Al1 Ga1 N1 P1 (#156), (11-20) slab, d_slab = 5.2 Å
functional: HSE06
calculated electronic band gap: 2.13 eV

lithium selenoindate (#33), (010) slab, d_slab = 4.3 Å
functional: GGA-PBE
ionisation energy: 6.15 eV

TeSe (C2), Bi substituting for Te (site 1 of 2), 5.56% Bi
functional: GGA-PBEsol
lattice constant a: 13.13 Å
cell parameter along the b axis: 4.150 Å
cell parameter along the c axis: 7.376 Å
mean distance between the dopant and its 2 nearest neighbours: 2.792 Å
volume change per atom: 0.604 %

Mn1 N2 Na2 (#164), (11-20) slab, d_slab = 4.5 Å
functional: GGA-PBEsol
specific surface energy: 0.20 J m-2